{"compound": "vanadium tungsten selenide (VWSe₄)", "system": "free-standing 2D crystal", "method": "WC", "electron work function [eV]": 5.4}
{"compound": "barium tin titanium selenide (Ba₂SnTiSe₆)", "space_group": "Pmm2", "method": "LDA", "density of states N(E) averaged over approximately E_F ± 0.2 eV [states/eV per atom]": 0.304}
{"compound": "anti-Ruddlesden-Popper Ca₄Sb₂O", "method": "GGA-PBE", "remark": "doubtful", "mean electronic dielectric constant ε_∞": 9.553, "zero-frequency electronic refractive index (directional average)": 3.091}
{"compound": "Ga₂InAs₂Sb", "space_group": "Imm2", "method": "PET-OMat-S (machine-learned potential)", "Voigt–Reuss–Hill shear modulus [GPa]": 28.07, "aggregate Young's modulus Y (VRH) [GPa]": 70.80, "Poisson's ratio from the Hill-averaged bulk and shear moduli": 0.261, "empirical-model Hv [GPa]": 4.238, "polycrystalline longitudinal sound velocity [km/s]": 4.064, "polycrystalline transverse sound velocity [km/s]": 2.310}
{"compound": "ordered W₀.₅Mo₀.₅O₃", "space_group": "Cmm2", "method": "WC", "remark": "doubtful", "reciprocal of the direction-averaged inverse hole effective mass [m₀]": 1.692}
{"compound": "RuCo5O8", "space_group": "Cm", "method": "r²SCAN", "calculated lowest unoccupied minus highest occupied band energy on the Brillouin-zone sampling grid (can exceed the band gap, 0 if smaller than 0.1 eV) [eV]": 0.00}
{"compound": "TiTaSiGe", "space_group": "Pm", "method": "SevenNet-0 (machine-learned potential)", "K_0 [GPa]": 146}
{"compound": "cubic antiperovskite lithium oxychloride", "system": "+1.5% biaxial strain in the (111) plane", "method": "r²SCAN", "volume [Å3/atom]": 12}
{"compound": "lead hafnium titanium oxide (Pb₂HfTiO₆)", "space_group": "P4/mmm", "system": "started as P4/mmm", "method": "GGA-PBEsol", "volume [Å3/atom]": 13}
{"compound": "lead aluminum hafnium oxide (PbAl₂HfO₆)", "space_group": "P4/mmm", "method": "MACE-MPA-0 (machine-learned potential)", "c44 [GPa]": 116.7, "Poisson's ratio from the Hill-averaged bulk and shear moduli": 0.249, "polycrystalline longitudinal sound velocity [km/s]": 6.022, "polycrystalline transverse sound velocity [km/s]": 3.482, "Debye temperature Θ_D from the average sound velocity [K]": 524.8}
{"compound": "chalcopyrite MgSiN2", "space_group": "I-42d", "method": "MACE-MPA-0+D3(BJ) (machine-learned potential)", "volume [Å3/atom]": 11}
{"compound": "CuAlPt2F12", "space_group": "P-1", "method": "PET-MAD-S 1.6 (machine-learned potential)", "Voigt–Reuss–Hill shear modulus [GPa]": 25.10, "aggregate Young's modulus Y (VRH) [GPa]": 61.66, "Poisson's ratio from the Hill-averaged bulk and shear moduli": 0.229, "polycrystalline longitudinal sound velocity [km/s]": 3.421, "polycrystalline transverse sound velocity [km/s]": 2.029, "Debye temperature Θ_D from the average sound velocity [K]": 291.7}